Calculated properties

| Crystal | Space group | System | Method | Density of states within about 0.2 eV of the Fermi energy [states/eV per atom] |
|---|---|---|---|---|
| YRh2Zn4 | P42/mnm | (100) surface, 3.7 Å film | HSE | 0.292 |